{"formula": "Ba3MgO4", "sg": "P6_3/mmc", "xc": "rigid-ion Morse (force field)", "remark": "doubtful: the cell and its end members may not have kept one structure", "mixing enthalpy with respect to P63/mmc BaO and P63/mmc MgO [meV atom⁻¹]": 309.2}